With PBEsol on HSE06 geometries, we obtain for Co at a substitutional site (Co_Ge) in diamond-cubic Ge (space group No. 227) (at the measured lattice, charge -2, spin 3/2, about Td symmetry, nucleus: Ge with 4 Ge at 2.44 to 2.46 Å, 3.97 Å from the atom with the most spin, mean of 12 alike) (remark: the isotropic part lacks core polarization) an isotropic component of the germanium-73 hyperfine tensor of -5.24 MHz and a ⁷³Ge anisotropic hf coupling A_aniso (A∥ = A_iso + 2A_aniso) of -0.32 MHz.
With r2SCAN on HSE06 geometries, we obtain for an Al–vacancy defect pair (Al_Ge–V_O) in rutile GeO2 (charge 0, spin 1/2, about C2v symmetry, nucleus: Ge with 5 O at 1.83 to 1.90 Å, with the most spin, mean of 2 alike) (remark: this charge is never the stable one; the isotropic part lacks core polarization) an isotropic component of the germanium-73 hyperfine tensor of -216 MHz and a ⁷³Ge anisotropic hf coupling A_aniso (A∥ = A_iso + 2A_aniso) of -6.95 MHz.